{"compound": "clean (110) facet of Mo", "system": "reaction [C4H9O3P]H* + HfCl4 → [C4H9O3P]HfCl3* + HCl at a full inhibitor layer of butylphosphonic acid (bound by BuPO3H2 → PC4H10O3* + ½ H2; 5.9 per nm²), less one molecule per cell,, 1.54 nm² supercell", "method": "r²SCAN+rVV10", "remark": "the reference layer relaxed to a lower form", "interatomic distance between the reacting hydrogen and chlorine atoms at the transition state [angstrom]": 1.38, "interatomic distance between the reacting hafnium and oxygen atoms at the transition state [angstrom]": 2.07, "interatomic distance between the reacting oxygen and hydrogen atoms at the transition state [angstrom]": 1.55, "interatomic distance between the reacting hafnium and chlorine atoms at the transition state [angstrom]": 2.58}